Calculated properties

Within r2SCAN, CsCuCrF6 (#15) is found to have a magnetic moment of 0.0 μB/atom.